{"formula": "ordered In0.5Al0.5P0.5As0.5", "sg": "R3m", "case": "(11-20) surface plane, 4.0 Å film", "xc": "GGA-PBE", "conduction band minimum below the vacuum level [eV]": 3.48}
{"formula": "HfSe2", "case": "sheet", "xc": "r²SCAN", "conduction band minimum below the vacuum level [eV]": 5.48}
{"formula": "BN", "sg": "P-6m2", "case": "ultrathin sheet, 3 layers", "xc": "HSE06@PBE", "conduction band minimum below the vacuum level [eV]": 0.87, "measured": "BN (cubic, F-43m): electron affinity = -0.3 eV"}
{"formula": "CrSBr", "sg": "Pmmn", "case": "ultrathin sheet, 1 layer", "xc": "LDA", "conduction band minimum below the vacuum level [eV]": 5.71}
{"formula": "wurtzite AlP", "sg": "P6_3mc", "case": "(11-20) surface plane, 3.9 Å film", "xc": "HSE06", "conduction band minimum below the vacuum level [eV]": 3.50}
{"formula": "ordered Sn0.5Si0.5O2", "sg": "Pmn2_1", "case": "(100) surface plane, 5.9 Å film", "xc": "LDA", "conduction band minimum below the vacuum level [eV]": 6.39}
{"formula": "Si3Ge", "sg": "Cc", "case": "(010) surface, 10.1 Å film, hydrogen-capped", "xc": "GGA-PBE", "conduction band minimum below the vacuum level [eV]": 3.94}
{"formula": "aluminum gallium nitride Al5GaN6", "sg": "P31m", "case": "(10-10) surface plane, 4.7 Å film", "xc": "GGA-PBEsol", "conduction band minimum below the vacuum level [eV]": 3.51}
{"formula": "magnesium tantalum niobium oxide MgTaNbO6", "sg": "P-42_1m", "case": "(100) surface plane, 7.1 Å film", "xc": "HSE06@PBE", "conduction band minimum below the vacuum level [eV]": 4.28}
{"formula": "In2AlAsSb2", "sg": "Imm2", "case": "(010) surface, 13.2 Å film", "xc": "HSE06@PBE", "conduction band minimum below the vacuum level [eV]": 3.86}
{"formula": "ZnSiO3", "sg": "C2/m", "case": "(100) surface plane, 11.8 Å film", "xc": "HSE06@PBE", "conduction band minimum below the vacuum level [eV]": 4.47}
{"formula": "ordered MoSSe0.5Te0.5", "sg": "Pm", "case": "ultrathin sheet, 1 layer", "xc": "GGA-PBE", "remark": "doubtful", "conduction band minimum below the vacuum level [eV]": 3.41}
{"formula": "zinc-blende BiGa", "case": "(110) surface plane, 9.0 Å film", "xc": "GGA-PBEsol", "conduction band minimum below the vacuum level [eV]": 3.99}
{"formula": "In3NPSb", "sg": "P3m1", "case": "(11-20) surface, 6.1 Å film", "xc": "r²SCAN", "conduction band minimum below the vacuum level [eV]": 4.52}
{"formula": "gallium aluminum arsenide Ga2AlAs3", "sg": "Imm2", "case": "(100) surface plane, 10.1 Å film", "xc": "PBE+D3(BJ)", "conduction band minimum below the vacuum level [eV]": 4.17}
{"formula": "ZnSiN2", "sg": "R-3m", "case": "(11-20) surface plane, 8.5 Å film", "xc": "HSE06@PBE", "conduction band minimum below the vacuum level [eV]": 3.74}
{"formula": "Ga2NP", "sg": "P3m1", "case": "(11-20) surface plane, 7.1 Å film", "xc": "PBEsol+D3", "conduction band minimum below the vacuum level [eV]": 4.37}
{"formula": "ordered Ge0.75Si0.25", "sg": "P3m1", "case": "(11-20) surface plane, 8.0 Å film, hydrogen-capped", "xc": "revPBE", "conduction band minimum below the vacuum level [eV]": 3.06}
{"formula": "TlCsClI", "sg": "P4mm", "case": "(110) surface plane, 10.3 Å film", "xc": "r2SCAN+D3(BJ)", "conduction band minimum below the vacuum level [eV]": 1.89}
{"formula": "GaInNAs", "sg": "P3m1", "case": "(11-20) surface plane, 3.7 Å film", "xc": "GGA-PBE", "conduction band minimum below the vacuum level [eV]": 3.83}
{"formula": "4H-SnS2", "case": "ultrathin sheet, 4 layers", "xc": "PBE+D3", "conduction band minimum below the vacuum level [eV]": 5.28, "measured": "SnS2 (P-3m1): electron affinity = 4.16 eV (single crystal, 300 K, slight surface contamination, possible band bending, XPS and IPES)"}
{"formula": "AlGa3Te2Se2", "case": "sheet", "xc": "vdW-DF2", "remark": "doubtful", "conduction band minimum below the vacuum level [eV]": 3.55}
{"formula": "zinc-blende InP", "sg": "F-43m", "case": "(110) surface plane, 4.2 Å film", "xc": "r²SCAN", "conduction band minimum below the vacuum level [eV]": 3.52, "measured": "electron affinity = 4.38 eV (single crystal, (110) face, photoelectric threshold minus gap)"}
{"formula": "BiSi2NbO8", "sg": "I-4m2", "case": "(100) surface plane, 3.4 Å film", "xc": "GGA-PBE", "conduction band minimum below the vacuum level [eV]": 5.52}
{"formula": "pyrite-type OsSe2", "case": "(001) surface plane, 5.9 Å film", "xc": "GGA-PBEsol", "conduction band minimum below the vacuum level [eV]": 4.59}
{"formula": "ordered KCl0.5Br0.5", "sg": "R-3m", "case": "(11-20) surface plane, 4.4 Å film", "xc": "GGA-PBE", "conduction band minimum below the vacuum level [eV]": 1.57}
{"formula": "ordered MgSn0.5Si0.5N2", "sg": "I-4", "case": "(100) surface plane, 9.4 Å film", "xc": "GGA-PBE", "conduction band minimum below the vacuum level [eV]": 4.76}
{"formula": "ordered GeAs0.5P0.5", "case": "ultrathin sheet", "xc": "r²SCAN", "conduction band minimum below the vacuum level [eV]": 3.85}
{"formula": "InGaS2", "sg": "R3m", "case": "sheet, 2 layers", "xc": "rev-vdW-DF2", "remark": "doubtful", "conduction band minimum below the vacuum level [eV]": 5.19}
{"formula": "lutetium tantalum oxide LuTaO4", "sg": "Pc", "case": "(010) surface plane, 15.1 Å film", "xc": "PBE+rVV10L", "conduction band minimum below the vacuum level [eV]": 3.55}
{"formula": "SnGeHf2O6", "case": "sheet", "xc": "LAK", "remark": "doubtful", "conduction band minimum below the vacuum level [eV]": 2.53}
{"formula": "ordered AlP0.5As0.5", "sg": "P3m1", "case": "(11-20) surface plane, 7.8 Å film", "xc": "r²SCAN", "conduction band minimum below the vacuum level [eV]": 3.85}